According to r²SCAN+D3(BJ)-ATM, the (110) surface of Zr3NbCu2 [P4/mmm] (9.3 Å film) has a D(E) averaged from about 0.2 eV below to about 0.2 eV above EF of 1.155 states/eV per atom.